compound; symmetry; system; theory; remark; result
clean (111) surface of platinum; -; "tetrakis(dimethylamido)hafnium adsorbed on a full inhibitor layer of butanethiol (bound by BuSH → C4H9S* + ½ H2; 5.4 per nm²), less one molecule per cell,, 1.67 nm² periodic slab model"; optB88-vdW//r2SCAN+rVV10; not checked against measurements; E_ads of the molecule (negative = bound) -1.17 eV
the reaction Ru(acac)3* + H* → Ru(acac)2* + Hacac* on Ru(10-15); -; Hacac: acetylacetone (enol), acac: acetylacetonate; optB88-vdW//rev-vdW-DF2; "the same calculation in rev-vdW-DF2 missed its lab check; a lower path, on which other bonds change too, may exist; the barrier may be far too high, as the path may not begin at the reactant's lowest pose; only an estimate, as no saddle converged"; Ea relative to separately adsorbed reactants 2.05 eV
gas-phase dissociative electron attachment e⁻ + GaMe3(SMe2) → GaMe2(SMe2) + CH3⁻; -; -; r2SCAN-D4//ωB97X-D3(BJ); not checked against measurements; thermodynamic threshold (T = 0 K) 3.11 eV
Rh2Si; Pnma; -; RPBE//rev-vdW-DF2; not checked against measurements; "temperature-dependent free energy of formation evaluated at 200 °C in the harmonic approximation -0.713 eV atom⁻¹; temperature-dependent free energy of formation evaluated at 300 °C in the harmonic approximation -0.715 eV atom⁻¹; temperature-dependent free energy of formation evaluated at 400 °C in the harmonic approximation -0.716 eV atom⁻¹"